Calculated properties

| formula | system | functional | remark | transition level above valence band (+5/+4) [eV] | transition level below conduction band (+5/+4) [eV] |
|---|---|---|---|---|---|
| m-hafnium(IV) oxide | N(O)–Y(Hf) center | DFT-HSE06 | the host may rearrange around N_O–Y_Hf(+5); N_O–Y_Hf(+5) may not be converged | 0.42 | 5.27 |